With LDA, we obtain for Ga2GeTe4 [I-4m2] (remark: doubtful: it includes the strain energy of another functional's geometry) a formation energy of -0.05 eV per atom.
With r²SCAN, we obtain for AuAlB4 [P6/mmm] a density of states within about 0.2 eV of the Fermi level of 0.148 states/eV per atom.